hafnium metal (P63/mmc, No. 194), point defect Zr_Hf | PBEsol on r²SCAN geometries (remark: not checked against measurements) | solution energy (against bulk Zr) 0.00 eV
bare α-Al2O3(0001), band of the antisymmetric Si-C stretch of CH3 bonded to Si (mixed with the rock of CH3 bonded to Si; 2 modes per cell) at the reacting site after the step SiMe3(NMe2) → SiMe3* + NMe2*, 1.4 nm² cell | r²SCAN+rVV10 (remark: other bonds also changed, which the equation doesn't show; the product may have lower forms) | mean length of the stretching bonds 1.863 Å | Cartesian force constant between the bond's two atoms (along the bond) 14.8 eV/Å² | share of the named motion in the band 52 %
low-k organosilicate glass (SiCOH) with a 1:1 CH3:Si ratio (Si22C22O33H66 supercell), reaction Si-CH3 + H2S → Si-SH + CH4 of one molecule with one Si-CH3 bond, d(Si–C) = 1.84 Å for a single typical bond, Si–O = 1.62, 1.63, 1.63 Å and Si–C = 1.84 Å at the attacked Si, leaving C bound to 3 H and 1 Si at 111°, 111°, 111° to the bond | transition-state theory on r²SCAN+rVV10 (remark: not checked against measurements; the glass is a bond-switching model; no tunnelling or back reaction) | log10 of the prefactor in s⁻¹ (including the zero-point term, 900 °C) 12.1
wurtzite beryllium monoxide, point defect Sc_Be | hybrid DFT (HSE06) (remark: less sure for a partly filled d or f shell; a charge may not be stable; an unsure finite-size correction; the host's gap may be too narrow; this method missed its lab check) | transition level above valence band (-3/-5) 9.49 eV | transition level below conduction band (-3/-5) 0.07 eV
Pt(MeCp)Me3 adsorbed on bare Pd (111), coverage 0.95 × 10¹⁴ cm⁻², molecular state | rev-vdW-DF2 (remark: the same calculation in r2SCAN+rVV10 missed its lab check) | adsorption energy (negative if bound) -1.25 eV
a-GaZnO (Ga:Zn = 1:2), Zn atom (bonded to 4 O; 2.89 Å from the defect) at an O vacancy holding two H (charge +2; as one H on metal and a hydroxyl; the missing O was bonded to 2 Ga and 1 Zn; nearest metals Ga at 1.9 Å, Ga at 1.9 Å, Ga at 2.9 Å, Zn at 3.0 Å and Zn at 3.3 Å) | DFT (r2SCAN) (remark: not checked against measurements; a learned potential made the glass; without the cell's charged background, about 0.2 eV higher per unit of positive charge; with the core hole its sign may differ) | initial-state Zn 1s binding-energy shift (relative to its element's mean in the defect-free film) -0.27 eV | initial-state Zn 1s binding-energy shift (relative to the same atom without the defect) -0.14 eV
Li on Ni's site in amorphous Ni50Ta50, mean over sites | DFT (r2SCAN) (remark: a learned potential made the glass) | Bader charge of Li 0.81 e | Bader volume of Li 2.7 Å³ | magnetic moment of Li 0 μB | distance from Li to its nearest atom 2.29 Å
polar orthorhombic (Pca21) HfO2 with Sc on 12.5% of the cation sites and compensating vacancies on 3.12% of the O sites, (001) film at 0% biaxial strain, one quasi-random Hf28Sc4O62 cell, single domain, axis 1 the long one and 3 along the polarization as counted from fluorite | DFT (LDA) (remark: not checked against measurements) | elastic constant C44 80 GPa | elastic constant C55 76 GPa | elastic constant C66 115 GPa